Simulation summary

With CCSD(T)//ωB97X-D3(BJ), we obtain for the silylation channel of the gas-phase ZrF4 + Si2H6 reaction leading to Zr(SiH3)F3 + SiH3F (remark: not checked against measurements) a heat of reaction ΔH at 298 K of 96.2 kJ/mol.
Calculations on the gas-phase reaction Al(CH3CH(CH2)CH3)Br2 → Al(CH3CHCH2)Br2 + CH3 with r²SCAN+rVV10//PBE0-D3(BJ) (remark: not checked against measurements) yield a ΔH_rxn at 298 K of 290.8 kJ/mol.
With RPBE//PBE0-D3(BJ), we obtain for the gas-phase reaction Al(CH3)F2 → AlF + CH3F (remark: not checked against measurements) a ΔH_rxn at 298 K of 306.0 kJ/mol.
With PW6B95-D3(BJ)//ωB97X-D3(BJ), we obtain for the insertion channel of the gas-phase SiCl2 + WF6 reaction leading to W(SiCl2F)F5 (remark: the same calculation in ωB97M-V missed its lab check on transition metals' reaction enthalpies) a heat of reaction ΔH at 298 K of -114.4 kJ/mol.
With r²SCAN-D4//PBE0-D3(BJ), we obtain for the gas-phase reaction InH3 + H2O → InH2(OH) + H2 (remark: not checked against measurements) a heat of reaction at 298 K (ΔH, negative if exothermic) of -35.4 kJ/mol.
Calculations on the gas-phase reaction CrCp2 + HF → CrCpF + CpH with ωB97M-V//PBE0-D3(BJ) (remark: not checked against measurements; a ground state's spin is unsure) yield a heat of reaction at 298 K (ΔH, negative if exothermic) of 45.9 kJ/mol, a reaction free energy at 298 K and 1 bar of 28 kJ/mol, a reaction free energy at 500 K and 1 bar of 16 kJ/mol and a reaction free energy at 700 K and 1 bar of 4 kJ/mol.
With PW6B95-D3(BJ)//ωB97X-D3(BJ), we obtain for Co(CO)3 + H2 → CoH2(CO)3 (gas phase, oxidative addition) (remark: the same calculation in ωB97M-V missed its lab check on transition metals' reaction enthalpies; a species has a lower, rearranged form; the path may end in a higher isomer of the product) a heat of reaction ΔH at 298 K of 23.0 kJ/mol.
With rev-vdW-DF2//PBE0-D3(BJ), we obtain for the gas-phase reaction cyclo[C(CHCH3)CHCHCHCH] → cyclo[C(CHCH2)CHCHCHCH] + H a ΔH_rxn at 298 K of 328.4 kJ/mol.
With PBE0-D3(BJ)//ωB97X-D3(BJ), we obtain for the gas-phase ligand exchange TaBr5 + AlI3 → TaBr4I + AlBrI2 (remark: not checked against measurements) a heat of reaction ΔH at 298 K of 2.2 kJ/mol.
Calculations on the gas-phase reaction GaMe2(OiPr) + HF → GaMe2F + iPrOH with r²SCAN-D4//PBE0-D3(BJ) (remark: not checked against measurements) yield a heat of reaction at 298 K (ΔH, negative if exothermic) of -39.0 kJ/mol.
With ωB97M-V//PBE0-D3(BJ), we obtain for the gas-phase reaction RhBr3 + H2 → RhHBr2 + HBr (remark: not checked against measurements; a ground state's spin is unsure) a heat of reaction at 298 K (ΔH, negative if exothermic) of 5.6 kJ/mol, a reaction free energy at 298 K and 1 bar of -5 kJ/mol, a reaction free energy at 500 K and 1 bar of -13 kJ/mol and a reaction free energy at 700 K and 1 bar of -21 kJ/mol.
Calculations on gas-phase abstraction from NbCl5 by SiH3 to form NbCl4 and SiH3Cl with ωB97M-V//ωB97X-D3(BJ) (remark: this method missed its lab check on transition metals' reaction enthalpies) yield a heat of reaction ΔH at 298 K of -197.9 kJ/mol, a Gibbs free energy of the products relative to the reactants at 100 °C and 1 bar of -204.9 kJ/mol, a Gibbs free energy of the products relative to the reactants at 200 °C and 1 bar of -206.3 kJ/mol, a Gibbs free energy of the products relative to the reactants at 300 °C and 1 bar of -207.6 kJ/mol and a Gibbs free energy of the products relative to the reactants at 400 °C and 1 bar of -208.7 kJ/mol.
Calculations on the gas-phase reaction AlMe2(NEtMe) → AlMe2(NHMe) + C2H4 with CCSD(T)//PBE0-D3(BJ) (remark: not checked against measurements) yield a heat of reaction at 298 K (ΔH, negative if exothermic) of 72.3 kJ/mol.
With ωB97M-V//PBE0-D3(BJ), we obtain for the gas-phase reaction SiH3(NsBu2) → SiH(NsBu2) + H2 a heat of reaction at 298 K (ΔH, negative if exothermic) of 145.7 kJ/mol, a reaction free energy at 298 K and 1 bar of 113 kJ/mol, a reaction free energy at 500 K and 1 bar of 88 kJ/mol and a reaction free energy at 700 K and 1 bar of 64 kJ/mol.
Calculations on the gas-phase reaction SiH2F2 → SiF2 + H2 with CCSD(T)//PBE0-D3(BJ) (remark: not checked against measurements) yield a ΔH_rxn at 298 K of 144.3 kJ/mol.
Calculations on the gas-phase reaction Ge(vinyl)Cl3 → GeHCl3 + C2H2 with PBE0-D3(BJ) (remark: not checked against measurements) yield a heat of reaction at 298 K (ΔH, negative if exothermic) of 199.8 kJ/mol and a ΔS of reaction at T = 298 K and p = 1 bar of 137 J/(mol K).